Computed values

* ZrSnTe in P4/nmm, on the lattice of ZrGeTe: MACE-MPA-0 (machine-learned potential) B0 169 GPa
* Al3Co in Pm-3m, No. 221: PET-OMat-S (machine-learned potential) lowest Γ-point phonon frequency excluding acoustic modes (imaginary reported as negative) 149.2 cm^-1